4H-silicon carbide, defect pair of a C-on-Si antisite and a F dopant on a C site, 4H polytype, charge +2, spin 1/2, on the hexagonal site of Si and the quasi-cubic site of C, about Cs symmetry, nucleus: C with 4 Si at 1.88 to 1.89 Å, 4.42 Å from the atom with the most spin, mean of 2 alike by hybrid DFT (HSE06) -> smallest-magnitude principal component of the carbon-13 HFC tensor 20.5 MHz, intermediate-magnitude principal value of the ¹³C hyperfine tensor 20.5 MHz, largest-magnitude principal component of the carbon-13 HFC tensor 24.9 MHz, core-polarization correction to the ¹³C Fermi-contact hyperfine coupling -1.01 MHz